DFT results

bare hexagonal La2O3(0001), etch step ClF3(g) → ClF2 (on 3 La) + F (on 3 La), with the surface's La-O, La-O, La-O and O-O formed, and La-O parted (ClF3 breaking its Cl-F bond), 1.20 nm² cell | r2SCAN+rVV10 | E$_{HOMO}$ (slab, before reaction, vs. vacuum) -5.80 eV | E$_{LUMO}$ − E$_{vac}$ of the slab before reaction -1.34 eV
Mo(CO) adsorbate on a Mo/Si-terminated (110) slab of tetragonal MoSi$_{2}$ | optB88-vdW//rev-vdW-DF2 (remark: the same calculation in rev-vdW-DF2 missed its lab check; some starts fell apart, so it may be short-lived) | energy of formation from Mo(s), CH$_{4}$(g), H$_{2}$O(g) and H$_{2}$(g) 2.49 eV
the transition state of the gas-phase protolysis IrCl3 + (CH3)2NNH2 → Ir(CH3N(CH3)NH)Cl2 + HCl, triplet path | ωB97X-D3(BJ) | H-Cl distance (forming bond) 1.44 Å | Mayer bond order (MBO) of the H–Cl bond being formed 0.70
a-InZnO (In:Zn = 1:5), Zn atom (bonded to 4 O; 3.11 Å from the defect) at an O vacancy holding one H (charge +1; as H on metal; the missing O was bonded to 4 Zn; nearest metals Zn at 1.9 Å, Zn at 2.0 Å, Zn at 2.1 Å, Zn at 3.1 Å and Zn at 3.1 Å) | HSE06 on r2SCAN geometries (remark: such values missed their lab check; a learned potential made the glass) | electric quadrupole interaction constant C_Q(⁶⁷Zn) -8.5 MHz
α-quartz silicon(IV) oxide, interstitial iridium, charge +3 | DFT-r2SCAN | average partial charge from Bader analysis of 2 oxygen atoms 2.0 Å away from the defect center -1.45 e | average partial charge from Bader analysis of 2 oxygen atoms 2.1 Å away from the defect center -1.45 e | average partial charge from Bader analysis of 2 oxygen atoms 2.2 Å away from the defect center -1.49 e | average partial charge from Bader analysis of 4 silicon atoms 2.8 Å away from the defect center 3.22 e | average partial charge from Bader analysis of 2 silicon atoms 3.5 Å away from the defect center 3.22 e | average partial charge from Bader analysis of 2 oxygen atoms 3.5 Å away from the defect center -1.60 e
clean Pt(111), surface Pt atom (bonded to 9 Pt, and to Cl of the adsorbate; level with the adsorbate-free surface's top heavy atom; one of 4 alike) beside the adsorbed product of the step WCl5 → WCl4* + Cl*, coverage 0.94 per nm² | PBEsol ΔSCF on r2SCAN+rVV10 geometries (remark: its lab check passed, but had no case like this; the program warned about the relaxation's electronic state; the product may have lower forms) | binding energy of the Pt 4f7/2 photoemission line (zero at the Fermi level, calibrated using one measured line) 70.93 eV | Pt 4f7/2 chemical shift referenced to the substrate's own Pt 4f7/2 line -0.14 eV
gallium monoarsenide, tin–carbon defect pair (Sn$_{Ga}$–C$_{As}$), charge 0, atom: Sn with 1 C at 2.21 Å and 3 As at 2.64 Å, part of the defect | DFT-r2SCAN | ground-state Bader charge of Sn 1.00 e
amorphous indium gallium zinc oxide with an atomic ratio of In:Ga:Zn = 3:1:1, Zn atom (bonded to 4 O; 3.63 Å from the defect) at an O vacancy holding one H (charge -1; as H on metal; the missing O was bonded to 2 In, 1 Ga and 1 Zn; nearest metals Zn at 2.0 Å, Ga at 2.1 Å, In at 2.3 Å, In at 2.5 Å and In at 3.2 Å) | LAK on r2SCAN geometries (remark: such values missed their lab check; a learned potential made the glass; it may ionize in a larger cell; metals trap two of the electrons, and in HSE06 such forms are almost never as stable as charge +1) | electric quadrupole interaction constant C_Q(⁶⁷Zn) -29.2 MHz